Task: estimate the SevenNet-l3i5 (machine-learned potential) result for orthorhombic ordered NiGe0.25Si0.75 (Pmn2_1, no. 31).
Answer: shear modulus (Hill average) 51.58 GPa, Young's modulus (Hill average) 140.8 GPa, Poisson's ratio (Hill average) 0.364, longitudinal speed of sound in a polycrystal 6.101 km/s, transverse speed of sound in a polycrystal 2.817 km/s and elastic Debye temperature 407.0 K

Task: estimate the PBEsol result for orthorhombic RbO4Br (Pnma, no. 62).
Answer: shear modulus (Hill average) 6.22 GPa, Young's modulus (Hill average) 16.31 GPa, Poisson's ratio (Hill average) 0.311, longitudinal speed of sound in a polycrystal 2.556 km/s and transverse speed of sound in a polycrystal 1.340 km/s

Task: estimate the PET-OMat-S+D3(BJ) (machine-learned potential) result for monoclinic ZrBrClI2 (C2, no. 5).
Answer: shear modulus (Hill average) 5.31 GPa, Young's modulus (Hill average) 13.43 GPa, highest zone-centre vibration of the computed cell 369.6 cm⁻¹, energy of mixing from ZrBr2I2 and ZrCl2I2 in the C2/c structure 0.939 meV/atom and Poisson's ratio (Hill average) 0.265

Task: estimate the MACE-MPA-0 (machine-learned potential) result for monoclinic ordered CaZn0.5Cd0.5As0.5P0.5 (Pm, no. 6).
Answer: shear modulus (Hill average) 21.54 GPa, Young's modulus (Hill average) 56.07 GPa, highest zone-centre vibration of the computed cell 228.5 cm⁻¹, energy of mixing from Ca2ZnCdP2 and Ca2ZnCdAs2 in the P2/m structure 4.110 meV/atom, Poisson's ratio (Hill average) 0.301 and longitudinal speed of sound in a polycrystal 4.259 km/s

Q: What does PBEsol give for monoclinic YSc4In2N7 (C2/m, no. 12)?
A: The shear modulus (Hill average) is 121.7 GPa, the Young's modulus (Hill average) is 301.2 GPa and the Poisson's ratio (Hill average) is 0.238.

Q: What does EAM (force field) give for Fe3CoNi (R3m) (remark: not the ground state)?
A: The shear modulus (Hill average) is 41.25 GPa, the Young's modulus (Hill average) is 112.7 GPa, the elastic constant C11 is 247.0 GPa, the elastic constant C12 is 103.8 GPa, the elastic constant C13 is 71.01 GPa and the elastic constant C33 is 270.8 GPa.

Task: estimate the PET-OMat-S (machine-learned potential) result for tetragonal RuPtNi2Al2 (P4mm, no. 99).
Answer: shear modulus (Hill average) 68.51 GPa, Young's modulus (Hill average) 183.4 GPa, elastic constant C11 265.8 GPa, elastic constant C12 137.3 GPa, elastic constant C13 175.9 GPa and elastic constant C33 199.0 GPa

Q: What does PET-OMat-S (machine-learned potential) give for tetragonal MgPd8 (I4/mmm, no. 139)?
A: The shear modulus (Hill average) is 41.73 GPa, the Young's modulus (Hill average) is 114.3 GPa, the elastic constant C11 is 223.4 GPa, the elastic constant C12 is 85.45 GPa, the elastic constant C13 is 130.3 GPa and the elastic constant C33 is 171.3 GPa.

Task: estimate the rev-vdW-DF2 result for tetragonal Sr2PoS (P4/mmm, no. 123).
Answer: shear modulus (Hill average) 25.48 GPa, Young's modulus (Hill average) 62.46 GPa, energy of mixing from SrPo and SrS in the Fm-3m structure 152.4 meV/atom, Poisson's ratio (Hill average) 0.226, longitudinal speed of sound in a polycrystal 3.779 km/s and transverse speed of sound in a polycrystal 2.249 km/s

Q: What does PET-OMAD-S (machine-learned potential) give for monoclinic ordered Cu2Sn0.5Si0.5SeTe2 (Cm, no. 8)?
A: The shear modulus (Hill average) is 20.12 GPa, the Young's modulus (Hill average) is 54.10 GPa, the highest zone-centre vibration of the computed cell is 340.0 cm⁻¹, the energy of mixing from Cu2SiSeTe2 and Cu2SnSeTe2 in the Cmc21 structure is 1.750 meV/atom, the Poisson's ratio (Hill average) is 0.345 and the longitudinal speed of sound in a polycrystal is 3.784 km/s.

Q: What does MACE-MPA-0+D3(BJ) (machine-learned potential) give for wolframite-type GaTaO4?
A: The shear modulus (Hill average) is 85.07 GPa, the Young's modulus (Hill average) is 222.5 GPa and the Poisson's ratio (Hill average) is 0.308.

Task: estimate the r2SCAN result for tetragonal ordered Hf2Ni2AlSb0.5As0.5 (I-4, no. 82).
Answer: shear modulus (Hill average) 86.19 GPa, Young's modulus (Hill average) 215.1 GPa, energy of mixing from Hf2Ni2AlSb and Hf2Ni2AlAs in the I-42d structure 8.239 meV/atom, Poisson's ratio (Hill average) 0.248, longitudinal speed of sound in a polycrystal 5.174 km/s and transverse speed of sound in a polycrystal 2.996 km/s